formula, space group, case, theory, result
GaBiBa2O6, No. 225, -, HSE06, calculated band gap 0.31 eV
Li2PdPt, P-6m2, spin-orbit: if heavy, "the bands' velocities (r2SCAN, with PBEsol's spin-orbit correction)", "unscreened plasma frequency (r2SCAN, spin-orbit corrected where applicable) 6.27 eV"
Nb2LaO6, No. 51, -, r²SCAN, lowest plasma energy ħω_p over all polarisations 2.09 eV; intermediate-to-maximum principal plasma frequency ratio 0.93; solar absorptance of a flat surface 69 %; visible light transmittance of a film 10 nm thick 93 %; plasmonic quality factor −ε_1/ε_2 at 633 nm 0.00; spectral reflectance at 633 nm 4 %
InNaSb4, No. 62, "temperature: 600, bands: hse06, carriers: electrons, doping: 19", strained cells' stresses (r2SCAN), P-wave modulus (AMSET input) 38 GPa
WAl2O6, No. 192, -, r2SCAN0, static dielectric constant κ 6.0
Ti5Mg3N8, No. 166, -, r²SCAN, ΔE_f -1.67 eV atom⁻¹
BiLa8Se7, No. 225, -, r²SCAN, bulk modulus 69 GPa
Mo3LuLiO8, No. 186, -, r²SCAN, atomic volume 11.6 Å³/atom